formula & space group & system & method & result \\
\hline
Hf$_2$ZrNbO$_8$ & Pmm2, No. 25 & -1% uniaxial strain along [100] & DFT-PBEsol & longest Zr–X distance (X = first-shell neighbor) 2.076 Å; average Poisson strain 0.341 % \\
alpha-zirconium nitride bromide & - & +0.8% biaxial strain in the (001) plane & r²SCAN+D3(BJ) & longest Zr–X distance (X = first-shell neighbor) 2.153 Å; strain component in the direction normal to (001) -0.686 % \\
HfZrTi2O8 & P2 & +1% uniaxial strain along [010] & DFT-r2SCAN & longest Zr–X distance (X = first-shell neighbor) 2.166 Å \\
Zr$_2$CrSi$_6$ & C222, No. 21 & - & DFT-PBE & longest Zr–X distance (X = first-shell neighbor) 3.324 Å \\
Pb2ZrSnO6 & Pmm2 & +0.5% biaxial strain in the (001) plane & DFT-PBE & longest Zr–X distance (X = first-shell neighbor) 2.241 Å; strain component in the direction normal to (001) -0.488 % \\
HfZrO4 & P21 & +1.5% biaxial strain in the (010) plane & DFT-PBEsol & longest Zr–X distance (X = first-shell neighbor) 2.279 Å; strain component in the direction normal to (010) -0.929 % \\
Zr$_2$N$_2$O & P1, No. 1 & - & DFT-PBE & longest Zr–X distance (X = first-shell neighbor) 2.523 Å \\
ordered Hf$_{0.25}$Zr$_{0.75}$O$_2$ & Pmm2, No. 25 & +1% biaxial strain in the (100) plane & DFT-PBEsol & longest Zr–X distance (X = first-shell neighbor) 2.084 Å; strain component in the direction normal to (100) -0.769 % \\
polar orthorhombic zirconia & - & -2.4% uniaxial strain along [100] & DFT-r2SCAN & longest Zr–X distance (X = first-shell neighbor) 2.257 Å; average Poisson strain 0.618 % \\
Pb3Zr2TiO9 & Pm & -1.6% biaxial strain in the (010) plane & DFT-r2SCAN & longest Zr–X distance (X = first-shell neighbor) 2.198 Å; strain component in the direction normal to (010) 1.181 % \\
ordered Zr$_{0.5}$Ti$_{0.5}$H & Pm, No. 6 & -0.75% biaxial strain in the (001) plane & DFT-PBE & longest Zr–X distance (X = first-shell neighbor) 2.046 Å; strain component in the direction normal to (001) 0.640 % \\
Zr$_3$GeO$_8$ & Pmmm, No. 47 & +3% uniaxial strain along [010] & DFT-r2SCAN & longest Zr–X distance (X = first-shell neighbor) 2.177 Å; average Poisson strain -0.439 % \\
ZrTa2N3 & C2/m & at 5 GPa & DFT-PBE & longest Zr–X distance (X = first-shell neighbor) 2.271 Å; volumetric strain -1.608 % \\
ZrTi$_2$SnS$_8$ & C2/m, No. 12 & +3% uniaxial strain along [100] & PBE+D3(BJ) & longest Zr–X distance (X = first-shell neighbor) 2.569 Å; average Poisson strain -0.343 % \\
ZrPtGe$_2$ & Pmn2$_1$, No. 31 & +1.2% biaxial strain in the (010) plane & DFT-PBEsol & longest Zr–X distance (X = first-shell neighbor) 3.193 Å; strain component in the direction normal to (010) -1.506 % \\
ZrNb$_2$TaSi$_8$ & C222, No. 21 & +3.6% biaxial strain in the (001) plane & DFT-r2SCAN & longest Zr–X distance (X = first-shell neighbor) 3.337 Å; strain component in the direction normal to (001) -1.728 % \\